Simulation summary

Formula  System  Functional  Remark  Reaction barrier measured from the adsorbed reactant [eV]
reaction hfac* → CHC(CF3)O* + CF3CO* on Ir(111)  hfac: hexafluoroacetylacetonate  r²SCAN+rVV10//rev-vdW-DF2  the same calculation in rev-vdW-DF2 missed its lab check  0.55
breakdown of CH3CH already adsorbed on platinum (111) into CH3* and CH*  -  rev-vdW-DF2  this method missed its lab check  1.15
the reaction TiCl2* → TiCl* + Cl* on Si-terminated C54-TiSi2(111)  -  optB88-vdW//rev-vdW-DF2  the same calculation in rev-vdW-DF2 missed its lab check  0.43
H loss from AlH(N(CH3)2)* to form Al(N(CH3)2)* + H* on Al3Sc(111) (Al/Sc-terminated)  -  optB88-vdW//rev-vdW-DF2  the same calculation in rev-vdW-DF2 missed its lab check  0.63